Calculated properties

With r2SCAN+rVV10, we obtain for a free-standing (011) slab of polar orthorhombic (Pca21) HfO2 with 8 cation layers (polarization along c, per 37 Å² cell: 1 H2O on each side, 1 H⁺ removed from the positive side and added to the negative side) (remark: not checked against measurements; sensitive to the arrangement of H; the k-mesh can miss a band edge) an electron affinity (from the bulk band edge, polarization's positive face) of 2.48 eV and an electron affinity (from the bulk band edge, polarization's negative face) of 2.14 eV.
Calculations on a freestanding (011)-oriented antipolar Pbca ZrO2 thin film with a thickness of 8 cation layers (indexed in a 10.1 × 5.3 × 5.1 Å basis, double-sided H2O adsorption, 6 per side per 74 Å² cell) with r2SCAN+rVV10 (remark: not checked against measurements; sensitive to the arrangement of H; the k-mesh can miss a band edge) yield an electron affinity (from the bulk band edge, mean of both faces) of 1.70 eV.
With r2SCAN+rVV10, we obtain for a free-standing (100) film of 8 cation layers cut from tetragonal (P42/nmc) Hf0.5Zr0.5O2 (indexed on a 3.6 × 3.6 × 5.2 Å cell, Hf and Zr in alternate planes, with 1 × (O replaced by 2 F) on each face per 37 Å² cell) (remark: not checked against measurements; it may have no barrier to the lower form; only metastable; the k-mesh can miss a band edge) an electron affinity (from the bulk band edge, mean of both faces) of 3.56 eV.